DFT results

Calculations on W(111) [Pm-3n]/cubic Cs2SnCl6(111) with r2SCAN+rVV10 yield a d_min (film–substrate) of 2.49 Å and an interface dipole of 0.62 eV.